Task: estimate the DFT-PBE result for Pb2SSe (P4/mmm) (-2.4% (001) biaxial strain).
Answer: volume 27 Å3/atom